First-principles data

r²SCAN predicts that monoclinic Cu₂SiSe₃ in Cm has a N(E) within ~0.4 eV of E_F of 0.117 states/eV per atom. r²SCAN gives orthorhombic intermetallic Ta₄RhCu₃Al₄ in Amm2 (pressure: 10 GPa) a N(E) within ~0.4 eV of E_F of 0.567 states/eV per atom. MN15-L predicts that rhombohedral hafnium vanadium sulfide (Hf₃VS₈) in R3̄m (remark: doubtful) has a N(E) within ~0.4 eV of E_F of 0.288 states/eV per atom and a maximum atom-resolved spin moment of 1.417 μ_B. PBEsol gives tetragonal intermetallic Co₂Sn₃ in P4̄c2 a N(E) within ~0.4 eV of E_F of 0.712 states/eV per atom. HSE06 gives Ca3Ag2Sn2As4 in P-3m1 a N(E) within ~0.4 eV of E_F of 0.088 states/eV per atom. PBEsol gives SiTe2 in Pa-3 a N(E) within ~0.4 eV of E_F of 0.557 states/eV per atom. BEEF-vdW predicts that Cr3Te4 in R-3 (on the lattice of Cr3Se4) (remark: doubtful: the average over energy may be far from the value at the Fermi level itself, and can even change the other way) has a N(E) within ~0.4 eV of E_F of 0.616 states/eV per atom. GFN1-xTB (tight binding) gives monoclinic niobium tungsten sulfide (NbWS₅) in P2₁/m a N(E) within ~0.4 eV of E_F of 0.317 states/eV per atom. HSE06 gives monoclinic titanium zirconium molybdenum selenide (Ti₂ZrMoSe₈) in C2/m ((100) in-plane biaxial strain of +3%, no out-of-plane cell relaxation) a N(E) within ~0.4 eV of E_F of 0.190 states/eV per atom, an electron spin polarization in an energy window around E_F of 65.69 % and a maximum atom-resolved spin moment of 1.826 μ_B. r²SCAN gives orthorhombic intermetallic HfZr₆In in Cmmm (P4/mmm-ordered) a N(E) within ~0.4 eV of E_F of 1.144 states/eV per atom. r²SCAN gives cubic zirconium arsenide (Zr₃As₄) in I4̄3d a N(E) within ~0.4 eV of E_F of 0.210 states/eV per atom. r²SCAN predicts that orthorhombic Ta₃ReS₆Se₂ in Imm2 (under biaxial strain of -3% in the (010) plane) has a N(E) within ~0.4 eV of E_F of 0.333 states/eV per atom. PBEsol gives orthorhombic tantalum digermanide in Pnma (under uniaxial strain of +1.5% in the [100] direction, other dimensions fixed) a N(E) within ~0.4 eV of E_F of 0.469 states/eV per atom, a strain energy E_s of 2.967 meV per atom and a uniaxial tensile stress (negative in compression) of 3.924 GPa. MGGAC predicts that trigonal vanadium palladium gold sulfide (V₂PdAuS₄) in P3̄m1 has a N(E) within ~0.4 eV of E_F of 0.394 states/eV per atom. HSE12 predicts that NbZrPt2S8 in C2/m has a N(E) within ~0.4 eV of E_F of 0.167 states/eV per atom. LDA gives tetragonal intermetallic V₂MnPd₉ in P4/mmm (lattice parameters set to Nb₂MnPd₉ values) a N(E) within ~0.4 eV of E_F of 0.986 states/eV per atom, an electron spin polarization in an energy window around E_F of 40.52 % and a maximum atom-resolved spin moment of 3.885 μ_B. r²SCAN predicts that orthorhombic intermetallic Y₆Au₄AlGa in Cmmm has a N(E) within ~0.4 eV of E_F of 0.527 states/eV per atom and an E − E(I4/mmm ordering) of -2.405 meV per atom. PBEsol+SOC gives HfPdMn in I4mm a N(E) within ~0.4 eV of E_F of 0.652 states/eV per atom, a maximum atom-resolved spin moment of 3.139 μ_B and a maximum absolute site-resolved orbital moment m_orb of 0.028 μ_B. BEEF-vdW gives tetragonal intermetallic HfTa₃Nb₂Ru₆ in P4mm a N(E) within ~0.4 eV of E_F of 0.901 states/eV per atom. LDA predicts that hexagonal AlP₅N₅As in P6̄m2 has a N(E) within ~0.4 eV of E_F of 0.455 states/eV per atom. LDA+SOC gives cubic intermetallic GaFe in Pm3̄m a N(E) within ~0.4 eV of E_F of 1.162 states/eV per atom, a maximum atom-resolved spin moment of 0.658 μ_B and a maximum absolute site-resolved orbital moment m_orb of 0.037 μ_B. PBEsol predicts that tetragonal Pb₆Cd₂TeSSe₆ in I4mm has a N(E) within ~0.4 eV of E_F of 0.096 states/eV per atom. PBEsol+SOC gives orthorhombic intermetallic CoPt₂ in Immm (magnetic configuration: parallel) a N(E) within ~0.4 eV of E_F of 1.213 states/eV per atom, a maximum atom-resolved spin moment of 1.866 μ_B and a maximum absolute site-resolved orbital moment m_orb of 0.066 μ_B. optPBE-vdW predicts that tetragonal intermetallic HfTiPt₉In in I4/mmm (pressure: 2 GPa) has a N(E) within ~0.4 eV of E_F of 0.440 states/eV per atom. PBEsol gives TaV2Nb2Si10 in I4/mmm (at 5 GPa) a N(E) within ~0.4 eV of E_F of 0.366 states/eV per atom. HSE06 predicts that monoclinic La₃Ag₂NiGa₂Sn in Cm has a N(E) within ~0.4 eV of E_F of 0.520 states/eV per atom. r²SCAN predicts that tetragonal intermetallic TiFe₂In in P4/mmm (90° spiral magnetic order) has a N(E) within ~0.4 eV of E_F of 0.686 states/eV per atom and a maximum atom-resolved spin moment of 2.536 μ_B. WC gives Sc3Hf3MnTeSe in P-6 (no spin) a N(E) within ~0.4 eV of E_F of 0.987 states/eV per atom. r2SCAN+SOC gives orthorhombic Ba₃Mg₆Pt₃Ag₂Au in Fmm2 (under biaxial strain of -1.5% in the (010) plane) (remark: doubtful: the average over energy may be far from the value at the Fermi level itself, and can even change the other way) a N(E) within ~0.4 eV of E_F of 0.422 states/eV per atom. MS1 predicts that Co3Si in Pm-3m (spins alternating (111) planes) has a N(E) within ~0.4 eV of E_F of 0.445 states/eV per atom, a maximum atom-resolved spin moment of 0.851 μ_B and an energy relative to the ferromagnetically initialized state of -77.73 meV per Co atom. r²SCAN predicts that hexagonal intermetallic ZrScZn₄ in P6₃mc (lattice parameters set to ScAgZn₄ values) has a N(E) within ~0.4 eV of E_F of 0.866 states/eV per atom, a G_VRH of 65.66 GPa, an E_VRH of 167.3 GPa, a C11 of 222.3 GPa, a C12 of 93.05 GPa and a C13 of 76.12 GPa. vdW-DF-C09 predicts that WTiSn2Se8 in C2/m (-1% biaxial strain in the (001) plane) (remark: doubtful: the average over energy may be far from the value at the Fermi level itself, and can even change the other way) has a N(E) within ~0.4 eV of E_F of 0.510 states/eV per atom.